Relaxed structures from a DFT study of C on Al's site next to Si on Al's site in Al2O3 (R-3c)

They can include metastable forms, forms that only their symmetry keeps from distorting, and reference structures, such as a clean host or a free molecule. Many lattices were held, and may come from another functional. Learned potentials proposed many of the starting structures, and made any amorphous part.

A supercell with the defect (74 Al, 1 C, 114 O and 1 Si atoms, charge -1, net moment 1 μB), relaxed in HSE06:
190
Lattice="4.7596 10.9917 -4.3321 7.1393 -9.6178 -4.3321 -11.8989 -1.374 -4.3321" pbc="T T T"
Al -0.004 0.009 -11.08
Al -2.412 1.388 -10.693
Al 0.002 -2.754 -10.607
Al 2.367 1.376 -10.6
O -3.193 -0.053 -9.798
O 1.448 0.003 -9.751
O 6.207 -0.002 -9.763
O -0.75 1.252 -9.75
O 4.001 1.263 -9.798
O -3.095 2.878 -9.759
O 1.633 2.86 -9.761
O -3.104 5.393 -9.756
O -3.102 -5.383 -9.742
O -0.933 -4.11 -9.74
O -3.134 -2.843 -9.716
O 1.646 -2.849 -9.747
O -0.709 -1.275 -9.746
O 4.022 -1.257 -9.747
O -0.919 4.122 -9.74
Si -4.773 0 -9.488
Al -4.767 -5.485 -8.922
Al -0.001 -5.484 -8.899
Al -2.311 -1.4 -8.92
Al 2.385 -1.362 -8.908
Al 7.169 -1.365 -8.929
Al -0.012 2.74 -8.911
Al 4.754 2.716 -8.921
Al -2.393 6.848 -8.875
Al -4.72 2.797 -8.842
Al -4.744 -8.235 -8.432
Al -2.406 -4.131 -8.427
Al 2.376 -4.118 -8.42
Al -0.01 0.007 -8.429
Al 4.788 0.023 -8.39
Al 9.477 0.013 -8.393
Al -2.376 4.122 -8.42
Al 2.367 4.125 -8.427
Al -4.77 8.243 -8.419
C -4.902 -0.295 -7.731
O -3.828 -9.617 -7.59
O -6.343 -8.316 -7.584
O -1.654 -8.348 -7.595
O -4.015 -6.752 -7.59
O 0.729 -6.746 -7.581
O -6.215 -5.509 -7.588
O -1.462 -5.487 -7.581
O 3.299 -5.481 -7.581
O -4.046 -4.245 -7.569
O 0.711 -4.219 -7.587
O 5.494 -4.242 -7.584
O -6.45 -2.694 -7.558
O 7.88 -2.72 -7.575
O -1.725 -2.615 -7.565
O 3.092 -2.638 -7.577
O 0.892 -1.376 -7.58
O 5.661 -1.419 -7.622
O 10.451 -1.38 -7.581
O 7.908 -0.279 -7.643
O -1.708 -0.141 -7.581
O 3.087 -0.126 -7.579
O 0.719 1.474 -7.579
O 5.324 1.528 -7.64
O 10.28 1.484 -7.603
O -6.213 2.754 -7.565
O -1.425 2.765 -7.573
O 3.23 2.774 -7.574
O 8.18 2.861 -7.634
O 0.726 4.014 -7.582
O 5.469 4.033 -7.61
O -4.029 4.127 -7.587
O -6.416 5.612 -7.577
O -1.653 5.607 -7.572
O 3.108 5.614 -7.591
O -3.84 6.891 -7.571
O 0.921 6.858 -7.587
O -6.411 8.135 -7.582
O -1.657 8.123 -7.562
O -4.033 9.729 -7.6
O -3.913 1.759 -7.548
O -4.071 -1.397 -7.447
O -6.308 -0.263 -7.449
Al 9.519 -2.752 -6.752
Al -7.146 -6.882 -6.745
Al -2.375 -6.87 -6.739
Al 2.389 -6.861 -6.723
Al -4.838 -2.857 -6.657
Al 4.761 -2.753 -6.75
Al -0.02 -2.748 -6.733
Al -7.11 1.408 -6.689
Al -2.383 1.405 -6.748
Al 2.381 1.37 -6.745
Al -4.762 5.534 -6.73
Al 0 5.492 -6.736
Al 4.761 5.482 -6.741
Al -2.39 9.625 -6.72
Al 7.15 -1.358 -6.376
Al 4.772 2.715 -6.362
Al -4.759 -5.538 -6.262
Al 0 -5.501 -6.252
Al 4.769 -5.495 -6.264
Al 2.361 -1.385 -6.269
Al -9.512 2.747 -6.265
Al 0.006 2.75 -6.26
Al 2.388 6.857 -6.267
Al 7.14 6.864 -6.258
Al 2.383 -9.613 -6.221
Al -7.168 -1.426 -6.18
Al -2.391 -1.366 -6.196
Al -4.712 2.779 -6.245
Al -2.372 6.881 -6.236
O 3.85 -6.849 -5.462
O 6.276 0.031 -5.533
O 6.384 2.766 -5.454
O 1.668 8.331 -5.468
O 4.043 -9.735 -5.428
O 1.652 -8.12 -5.43
O 6.416 -8.125 -5.424
O -0.932 -6.877 -5.426
O -3.111 -5.609 -5.418
O 1.644 -5.601 -5.424
O 6.429 -5.598 -5.431
O -5.5 -4.053 -5.392
O -0.742 -4.007 -5.428
O 4.03 -4.017 -5.417
O -8.081 -2.775 -5.396
O -3.32 -2.757 -5.403
O 1.443 -2.754 -5.417
O 6.214 -2.738 -5.43
O -10.246 -1.486 -5.424
O -0.735 -1.483 -5.413
O 3.999 -1.516 -5.417
O -7.86 0.111 -5.415
O -3.126 0.118 -5.412
O 1.656 0.105 -5.409
O -10.428 1.372 -5.421
O -5.674 1.381 -5.411
O -0.921 1.367 -5.425
O 3.862 1.364 -5.376
O -7.865 2.642 -5.405
O 1.656 2.623 -5.406
O -3.086 2.663 -5.361
O -5.487 4.248 -5.407
O -0.718 4.232 -5.408
O 4.044 4.218 -5.431
O -3.298 5.516 -5.398
O 1.473 5.477 -5.426
O 6.223 5.503 -5.405
O 4.033 6.749 -5.417
O -0.711 6.75 -5.422
O 6.401 8.353 -5.416
O 3.843 9.614 -5.425
O -5.528 -1.53 -5.341
Al 4.739 -8.223 -4.586
Al -2.384 -4.126 -4.569
Al 2.371 -4.141 -4.573
Al 4.703 -0.082 -4.564
Al -9.516 -0.001 -4.573
Al 0.003 0.006 -4.567
Al -2.373 4.14 -4.558
Al 2.407 4.113 -4.589
Al 4.743 8.244 -4.577
Al -4.767 0 -4.544
Al 2.388 -6.914 -4.056
Al 0.001 -2.753 -4.089
Al 4.747 -2.788 -4.102
Al -7.134 1.381 -4.067
Al -2.382 1.389 -4.084
Al 2.392 1.378 -4.092
Al 0.016 5.474 -4.096
Al 4.772 5.489 -4.1
Al -4.765 -2.747 -4.043
O 3.102 -5.367 -3.256
O -1.647 -2.859 -3.267
O 3.095 -2.86 -3.253
O 0.729 -1.263 -3.255
O -1.455 0.002 -3.255
O 0.741 1.258 -3.25
O 0.95 4.097 -3.255
O 0.913 -4.122 -3.248
O -4.027 -1.259 -3.243
O -6.219 0.006 -3.246
O 3.318 0.001 -3.231
O -4.032 1.264 -3.247
O 3.156 2.841 -3.241
O -1.631 2.862 -3.248
O 3.123 5.373 -3.248
Al -2.376 -1.38 -2.392
Al 2.364 -1.388 -2.404
Al 0.008 2.743 -2.408
Al -0.008 0.001 -1.92
